Calculated properties

According to GGA-PBEsol, NaBaSrO6I (R3) has an enthalpy of formation of -1.8 eV atom⁻¹.

At the HISS level, Au4CaSrY2Zn4 (C2/m) (+2.4% biaxial strain in the (001) plane) shows a calculated band gap of 0.0 eV.

At the r2SCAN+SOC level, C3HfN3Zr5 (P3m1) shows an average DOS within approximately ±0.4 eV of the Fermi level of 0.237 states/eV per atom.

According to GGA-PBEsol, S4VY (I4_1/amd) has an enthalpy of formation of -1.3 eV atom⁻¹.

According to r²SCAN, CdHg4Se8Zn3 (P3m1) (on the lattice of CdHg4Zn3S8) has a calculated band gap of 0.2 eV.

According to TPSS, As2BaLaNi2 (P-3m1) (remark: doubtful: it includes the strain energy of another functional's geometry) has an enthalpy of formation of -0.9 eV atom⁻¹.

At the r2SCAN0 level, Cd2AlBiO6 (R3) (on the lattice of Mg2AlBiO6) shows a calculated smallest direct gap of 3.733 eV.

According to r²SCAN, La2GdAl3Te6 (P1) has a direction-averaged hole mass m_h (harmonic mean) of 0.129 m₀, a Voigt–Reuss–Hill shear modulus of 33.70 GPa, a VRH Young's modulus of 82.85 GPa, a maximum zone-centre vibrational frequency of the computational cell of 290.7 cm^-1, a maximum spin magnetic moment on a single atom of 7.119 Bohr magnetons and an E_mix (ref. LaAlTe2 and GdAlTe2, both Pm) of 3.955 meV per atom.

According to GGA-PBEsol, ordered Ga0.5Al0.5As (R3m) has an atomic volume of 23 A^3/atom.

At the HSE level, AuBaGa2Zn (I-4m2) shows a minimum optical phonon frequency ω_min at the Γ point (imaginary modes negative) of 29.44 cm^-1.

According to r²SCAN, AgAlSnTe4 (I-4) (remark: doubtful) has a mean clamped-ion dielectric constant of 9.334, a directionally averaged lattice thermal conductivity κ_L at 300 K of 2.239 W m⁻¹ K⁻¹, a phonon thermal conductivity κ_ph in the plane normal to c at 300 K of 2.073 W m⁻¹ K⁻¹, a lattice thermal conductivity parallel to c (300 K) of 2.571 W m⁻¹ K⁻¹, an isotopically pure lattice thermal conductivity κ_pure at 300 K, averaged over x, y and z of 2.263 W m⁻¹ K⁻¹ and a polarization-averaged long-wavelength refractive index of 3.055.

At the r²SCAN level, TaIrRhZn (Imm2) shows an atomic volume of 15 A^3/atom.